Computed values

Task: estimate the DFT (r2SCAN) result for the (211) surface of SrIrGa4 (Pmma).
Answer: vacuum work function 3.77 eV

Task: estimate the DFT (r2SCAN) result for a (101̄0)-oriented InSc₂Se surface (P6₃/mmc).
Answer: vacuum work function 3.29 eV

Q: What does DFT (r2SCAN) give for a (213̄0)-oriented WTaHf₃Si₃N surface (P6₃22)?
A: The vacuum work function is 4.52 eV.

Task: estimate the r2SCAN+rVV10 result for the (021) surface of Ba2Pt3 (Cmce).
Answer: vacuum work function 2.05 eV